DFT results

Compound	System	Functional	Remark	C_Q(⁷¹Ga) [MHz]	ηQ
amorphous InGaZnO4	Ga atom (bonded to 4 O at 1.83 to 1.93 Å) (the lower in coupling of 2 such), defect-free, quenched sample 3	DFT (r2SCAN)	such values missed their lab check; a learned potential made the glass	10.7	0.31